PBE0-D3(BJ) gives gaseous MoCl3(OH)2 a shortest Mo-Cl distance (centre to ligand) of 2.239 Å, a longest Mo-Cl distance (centre to ligand) of 2.376 Å, a Mo-O distance (centre to ligand) of 1.833 Å, an intrinsic atomic orbital charge on the central Mo of 1.52 e and a Bader charge on the central Mo of 2.37 e.